r²SCAN gives Bi1 Rh1 Sb1 (P21/c) a G of 55 GPa and a tensile modulus of 140 GPa.

r2SCAN+rVV10 predicts that Gd2S3 (Pnma) has a net magnetic moment μ of 0.00 Bohr magnetons per atom.